Calculated properties

r2SCAN with spin-orbit coupling run on Y2GeCl2 in R-3m, rhombohedral finished: r2SCAN spin splitting at the valence band maximum = 0.000 meV, linear spin-splitting coefficient at the valence band maximum (r2SCAN) = 0.00 eV Å, Rashba contribution to the spin texture at the valence band edge (r2SCAN) = 0.00 %, CBM spin splitting (r2SCAN) = 0.000 meV, r2SCAN k-linear spin-splitting coefficient at the CBM = 0.00 eV Å
r2SCAN with spin-orbit coupling run on Sb2S3 in Pnma finished: r2SCAN spin splitting at the valence band maximum = 0.000 meV, linear spin-splitting coefficient at the valence band maximum (r2SCAN) = 0.00 eV Å, Rashba contribution to the spin texture at the valence band edge (r2SCAN) = 0.00 %, CBM spin splitting (r2SCAN) = 0.000 meV, r2SCAN k-linear spin-splitting coefficient at the CBM = 0.00 eV Å